Calculations on tetragonal YSc2P3 (I4/mmm) with DFT (PBEsol) yield a lowest zone-centre optic mode frequency (negative when imaginary) of 110.0 1/cm.